[r2SCAN] Zr4CuP5 (P2/m): G = 64 GPa, elastic modulus (E) = 161 GPa
[r2SCAN+rVV10] Sn₃PtPb₂O₁₂ (P2/c): G = 72 GPa, elastic modulus (E) = 190 GPa
[r2SCAN+rVV10] ordered Sn₀.₇₅Ge₀.₂₅Te (R3m): G = 23 GPa, elastic modulus (E) = 58 GPa
[r2SCAN+rVV10] Nb₃HfSe₂ (Cm): G = 54 GPa, elastic modulus (E) = 138 GPa
[r2SCAN] LaBeGe (P63/mmc): G = 68 GPa, elastic modulus (E) = 159 GPa
[r2SCAN] A15 Ta₃Sb: G = 92 GPa, elastic modulus (E) = 238 GPa
[r2SCAN] PdMgTe (F4̄3m): G = 24 GPa, elastic modulus (E) = 66 GPa
[r2SCAN+rVV10] monoclinic thallium gallium sulfide (C2/c): G = 11 GPa, elastic modulus (E) = 31 GPa
[r2SCAN] NiBe (nickel beryllide) (Cmcm): G = 76 GPa, elastic modulus (E) = 200 GPa; vs observed: NiBe (B2, Pm-3m): Young's modulus 186 GPa
[r2SCAN+U] NiZnBa₂O₅ (Amm2): G = 46 GPa, elastic modulus (E) = 117 GPa
[r2SCAN] AlCoYLaO₆ (P2₁): G = 112 GPa, elastic modulus (E) = 284 GPa
[r2SCAN] Al2Si2O7 (P21/c): G = 122 GPa, elastic modulus (E) = 299 GPa
[r2SCAN+rVV10] Ga4SbAs2P (Pmn21): G = 46 GPa, elastic modulus (E) = 113 GPa
[r2SCAN+rVV10] ScAgBaTe₃ (Cmcm): G = 23 GPa, elastic modulus (E) = 59 GPa
[r2SCAN] TiCd₂GeO₆ (P2₁/c): G = 105 GPa, elastic modulus (E) = 271 GPa
[PBEsol] SnCaAs (P4/nmm): G = 25 GPa, elastic modulus (E) = 64 GPa
[r2SCAN] YAl₂ (yttrium dialuminide) (I4₁/amd): G = 22 GPa, elastic modulus (E) = 60 GPa
[r2SCAN+rVV10] Hg6Cd11SnSe6S12 (P1): G = 13 GPa, elastic modulus (E) = 35 GPa
[r2SCAN] Sc₂Ba₂O₅ (Pbam): G = 54 GPa, elastic modulus (E) = 138 GPa
[r2SCAN] CuKTe (P6₃/mmc): G = 21 GPa, elastic modulus (E) = 52 GPa
[r2SCAN] Al₃Ga₅PdO₁₄ (Cm): G = 83 GPa, elastic modulus (E) = 214 GPa
[r2SCAN+rVV10] Cd₆Cs₁₂Te₁₁ (Cm): G = 4 GPa, elastic modulus (E) = 11 GPa
[r2SCAN+rVV10] Rb2VSe3 (Cmcm): G = 10 GPa, elastic modulus (E) = 25 GPa
[r2SCAN] TaMgCN (P4/mmm): G = 200 GPa, elastic modulus (E) = 478 GPa
[r2SCAN] MoB₂O₆ (P2/c): G = 27 GPa, elastic modulus (E) = 65 GPa
[r2SCAN+rVV10] Zn3Se2S (Cmc21): G = 31 GPa, elastic modulus (E) = 81 GPa
[r2SCAN+rVV10] AlAgGe₂S₄ (P2₁/c): G = 19 GPa, elastic modulus (E) = 50 GPa
[r2SCAN+rVV10] ZnBaSe₂ (Pnma): G = 23 GPa, elastic modulus (E) = 59 GPa
[r2SCAN] V₁₁S₂₀ (C2/m): G = 14 GPa, elastic modulus (E) = 35 GPa
[r2SCAN] TaTiCN (P4/mmm): G = 216 GPa, elastic modulus (E) = 528 GPa
[r2SCAN] NbTiZrN₄ (P2/m): G = 151 GPa, elastic modulus (E) = 365 GPa
[r2SCAN+rVV10] LiInF4 (Pbcn): G = 38 GPa, elastic modulus (E) = 98 GPa